First-principles data

formula; space group; system; functional; remark; result
Al2AgMgSr; Imm2, no. 44; -; r²SCAN+D3(BJ); -; electronic density of states near the Fermi level (within about 0.4 eV) 0.452 states/eV per atom
SnPd5Si; P4/mmm, no. 123; Al_Si, 1/4 substitution; DFT-PBEsol; -; energy of substitution 0.51 eV
Ir8Pd; I4/mmm; (001) surface, 5.7 Å film; BEEF-vdW; -; computed electronic band gap 0.00 eV
MnPtGe; P-6m2; (11-20) surface, 6.4 Å film; DFT-PBEsol; -; surface formation energy 1.46 J/m²
Ni7Pd3Fe2; Cmmm, no. 65; -; PET-OMat-S (machine-learned potential); -; "VRH shear modulus G 75.56 GPa; polycrystalline Young's modulus (Hill) 192.2 GPa; ω_max(Γ) of the simulation cell 273.5 cm^-1; ΔH_mix relative to Fe5Ni7 (Cmmm) and Pd5Ni7 (Cmmm) -36.16 meV/atom; Hill-averaged Poisson ratio 0.272; polycrystalline longitudinal sound velocity 5.018 km s⁻¹"
MgAg2GeS4; I-4; (100) surface, 11.3 Å film; DFT (r2SCAN); -; EA 4.63 eV
CaCsCO3F; P-62m, no. 189; B_C (site 2 of 2), 1/6 substitution; rMS-RPBEl; -; "net spin magnetisation per cell 0.939 μB; largest local magnetic moment (spin contribution) 0.208 μB"
AlZr3C2 MAX phase; -; Y_Zr (6-fold site), 1/18 substitution; r²SCAN-L; -; electronic density of states near the Fermi level (within about 0.4 eV) 0.309 states/eV per atom
TaHfN2; P-3m1, no. 164; -; HSE12s; -; electronic density of states near the Fermi level (within about 0.4 eV) 0.352 states/eV per atom
Y2SiMoO8; C2, no. 5; neutral F_i, 24-atom host supercell; hybrid DFT (HSE06); doubtful: a hybrid seldom loses a moment, so this one has probably kept a false state from its start; "computed largest gap near E_F 3.374 eV; computed energy separation between the highest filled and lowest empty states 0.000 eV; net spin magnetisation per cell 0.000 μB; largest local magnetic moment (spin contribution) 0.005 μB"
Ca4PdAu2Ag; R-3m; -; DFT (r2SCAN); -; "unit cell dimension a 5.095 angstrom; c 24.88 angstrom"
NiBiO4; I41md; (100) surface, 10.0 Å film; hybrid DFT (HSE06); -; computed electronic band gap 0.90 eV
Ni2PdIrSi2; P4mm, no. 99; -; DFT (r2SCAN); -; "unit cell dimension a 3.496 angstrom; c 6.054 angstrom"
Cs2CdGeTe4; I-42m; (100) surface, 4.5 Å film; hybrid DFT (HSE06); -; computed electronic band gap 2.20 eV
β-As2Te3; -; Pb_As, 1/14 substitution; SCAN; doubtful: it includes the strain energy of another functional's geometry; energy of substitution -0.17 eV
SnI2O6F2; P21; sheet, 2 layers; r²SCAN+D3(BJ); doubtful; ionization energy 7.41 eV